First-principles data

r²SCAN+rVV10 predicts that Ag2Bi2Ca (Cmcm) has a bulk modulus B of 49 GPa. DFT (r2SCAN) predicts that ordered W0.8125Mo0.1875 (Amm2) has a bulk modulus B of 312 GPa. DFT (r2SCAN) predicts that GdCuSi2 (Cmcm) has a bulk modulus B of 111 GPa. DFT (r2SCAN) predicts that B2GdIr2 (Fddd) has a bulk modulus B of 208 GPa. DFT (r2SCAN) gives Co2O4Sr (Pmmn) a bulk modulus B of 157 GPa. r²SCAN+rVV10 gives BeTe2Zn (I-42d) a bulk modulus B of 56 GPa. DFT (r2SCAN) gives CuNb5 (Cmmm) a bulk modulus B of 172 GPa. DFT (r2SCAN) gives Ge2NiPt (P21/m) a bulk modulus B of 155 GPa. DFT (r2SCAN) gives Ba2CuO3 (Immm) a bulk modulus B of 91 GPa. DFT (r2SCAN) predicts that scheelite-type CaO4Se has a bulk modulus B of 88 GPa. DFT (r2SCAN) gives CoHf6N4 (Cmcm) a bulk modulus B of 221 GPa. r²SCAN+U gives Cs2O13V5 (I4mm) a bulk modulus B of 19 GPa. r²SCAN+U gives BaK2MnO8V2 (P-3m1) a bulk modulus B of 73 GPa. DFT (r2SCAN) gives Sc3ZrN4 (Pm-3m) a bulk modulus B of 229 GPa. DFT (r2SCAN) gives spinel Cr2HgS4 a bulk modulus B of 89 GPa. DFT (r2SCAN) predicts that Cu9GdMg2 (P63/mmc) has a bulk modulus B of 112 GPa.